Computed values

When a neutral Ti antisite on the Sn site (TiSn) in Ti₂NbSn (P4/mmm) (32-atom host supercell, chemical potentials taken from the elemental phases) is calculated with HSE06 (remark: doubtful: it includes the strain energy of another functional's geometry), the formation enthalpy is 1.91 eV.
We ran HSE06 on a neutral H interstitial in Na5H4F (R-3m) (30-atom cell, from the pure elements) (remark: doubtful: it includes the strain energy of another functional's geometry) and found that its formation enthalpy is 2.07 eV.
When a neutral vacant Pd site (VPd) in WPd₂Ag (P4/mmm) (32-atom host supercell, chemical potentials taken from the elemental phases) is calculated with HSE06 (remark: doubtful: it includes the strain energy of another functional's geometry), the formation enthalpy is 2.34 eV.
We ran AM05 on a neutral In-on-Te antisite in Y10In3Te3 (P-62m) (32-atom cell, from the pure elements) (remark: doubtful: it includes the strain energy of another functional's geometry) and found that its formation enthalpy is 1.50 eV.